We ran r2SCAN on a film with its surfaces parallel to the (10-10) planes of LaNi2Ga (about 11 Å thick (on the ordered crystal's own axes)) (remark: doubtful) and found that its density of states N(E) averaged over approximately EF ± 0.2 eV is 0.666 states/eV per atom.